First-principles data

ScTaAu8 (P4/m, tetragonal); LDA; D(E) averaged from about 0.2 eV below to about 0.2 eV above EF 0.337 states/eV per atom
Sn2C7Si (Cm, monoclinic); r²SCAN; D(E) averaged from about 0.2 eV below to about 0.2 eV above EF 0.020 states/eV per atom
CdAg3 (Pm-3m, cubic); PBEsol+D3(BJ); D(E) averaged from about 0.2 eV below to about 0.2 eV above EF 0.274 states/eV per atom; mean carrier speed at the Fermi energy 12.60 10⁵ m/s
RhPt5 (Cmmm, orthorhombic); r²SCAN+SOC; D(E) averaged from about 0.2 eV below to about 0.2 eV above EF 1.650 states/eV per atom
Pd2AuAl (P4/mmm, tetragonal); SCAN; D(E) averaged from about 0.2 eV below to about 0.2 eV above EF 0.309 states/eV per atom; mean carrier speed at the Fermi energy 8.369 10⁵ m/s
NiCoSi (P4/nmm, tetragonal), in the RuCoSi lattice; GGA-PBEsol; D(E) averaged from about 0.2 eV below to about 0.2 eV above EF 1.116 states/eV per atom; spin polarization near EF -35.33 %; GH 23.86 GPa; aggregate Young's modulus Y (VRH) 68.05 GPa; elastic stiffness constant C11 198.8 GPa; elastic stiffness constant C12 110.2 GPa
Zr2Pb (I4/mcm, tetragonal); OFR2; D(E) averaged from about 0.2 eV below to about 0.2 eV above EF 0.516 states/eV per atom
Sc2CoAs (Amm2, orthorhombic), +2.4% equibiaxial strain in (010), other strain components zero; GGA-PBEsol; D(E) averaged from about 0.2 eV below to about 0.2 eV above EF 0.695 states/eV per atom; mean carrier speed at the Fermi energy 1.946 10⁵ m/s; E(ε) − E(0) 15.16 meV per atom; average in-plane normal stress (+ tensile, − compressive) 5.750 GPa
ReFe2Si (Fm-3m); GGA-PBEsol; D(E) averaged from about 0.2 eV below to about 0.2 eV above EF 0.757 states/eV per atom; mean carrier speed at the Fermi energy 2.842 10⁵ m/s; spin polarization near EF 66.24 %; maximum local spin moment 1.193 Bohr magnetons
Mn4NiC2As (P-6m2, hexagonal); r²SCAN+rVV10; D(E) averaged from about 0.2 eV below to about 0.2 eV above EF 0.513 states/eV per atom; spin polarization near EF -39.33 %; maximum local spin moment 2.710 Bohr magnetons
Cu6Si (P4/mmm, tetragonal); LDA; D(E) averaged from about 0.2 eV below to about 0.2 eV above EF 0.284 states/eV per atom
HfCuIn (P-62m, hexagonal), +1.5% equibiaxial strain in (0001), other strain components zero; r²SCAN; D(E) averaged from about 0.2 eV below to about 0.2 eV above EF 0.344 states/eV per atom; E(ε) − E(0) 7.057 meV per atom; average in-plane normal stress (+ tensile, − compressive) 4.071 GPa